Calculated properties

| formula | symmetry | case | theory | result |
|---|---|---|---|---|
| Np2Rh2In | P4/mbm | - | WC+SOC | theoretical band-gap energy 0.00 eV |
| tetragonal Co2NiGeSi2 | P4/mmm, no. 123 | - | LDA | magnetic moment 0.08 Bohr magnetons per atom |
| monoclinic Ta5Ru | C2/m, no. 12 | -1.5% biaxial strain in the (001) plane | r²SCAN | D(E) averaged from about 0.2 eV below to about 0.2 eV above EF 0.696 states/eV per atom; E_strain 9.117 meV atom⁻¹; direction-averaged in-plane stress σip (positive for tension) -5.522 GPa |
| tetragonal ordered Cd0.25Hg0.75Te | I-42m, no. 121 | +2% biaxial strain in the (100) plane | Stillinger-Weber (force field) | E_strain 4.206 meV atom⁻¹; direction-averaged in-plane stress σip (positive for tension) 0.984 GPa |